Simulation summary

The F(off-centre, vacant Ru site)–S(Ru site) pair in Ru (ruthenium) (space group #194) (4.09 Å pair in a 96-site cell, parent sites 4.27 Å apart, no host atom common to both first shells, F–Ru coordination number 3) was studied in r²SCAN, where its relaxation volume change ΔV_rel on pairing equals 0.5 Å^3, its maximum displacement d_max of the host atoms equals 0.06 Å, its Bader charge on F equals -0.67 e, its shortest F-Ru interatomic distance equals 2.12 Å, its displacement of F from the ideal lattice site equals 0.70 Å and its Bader charge on S equals -0.51 e.